isolated slab with 3 metal-atom layers built from bulk ferroelectric Pca21 ZrO2 in the (111) orientation, c as the polar axis, 1×2 slab, 1 O²⁻ removed from the negative side and placed on the positive side in each 92 Å² cell / HSE06 on r²SCAN+rVV10 geometries (remark: this method missed its lab check; the k-mesh can miss a band edge) / bulk-based ionization potential (IP) of the positive polar face 7.95 eV / bulk-referenced IP on the negative side of the polarization 7.80 eV
a free-standing (100) film of 8 cation layers cut from polar orthorhombic (Pca21) HfO2, polar axis c, with 2 H2O taken up on each face per 25 Å² cell / HSE06 on r²SCAN+rVV10 geometries (remark: this method missed its lab check; sensitive to the arrangement of H; the k-mesh can miss a band edge) / bulk-referenced ionization potential (average of the two surfaces) 6.98 eV
isolated slab with 6 metal-atom layers built from bulk ferroelectric Pca21 Hf0.5Zr0.5O2 in the (010) orientation, polar axis c, Hf and Zr in alternate planes, in-plane lattice relaxed, with areas as cut, bare / HSE06 on r²SCAN+rVV10 geometries (remark: this method missed its lab check; the k-mesh can miss a band edge) / bulk-referenced ionization potential (average of the two surfaces) 8.57 eV